Computed values

1. orthorhombic SrAg2SnGe (Imm2): PBEsol volume 22.6 Å³/atom
2. orthorhombic ZnTiO3 (Cmc2_1): rigid-ion Morse (force field) (remark: doubtful: it relaxed to a cell whose proportions differ from the given one's by over 8%) volume 10.3 Å³/atom